{"compound": "TiSn2GeO8", "space_group": "P-1", "method": "PBEsol", "volume per atom [Å³ per atom]": 11.0}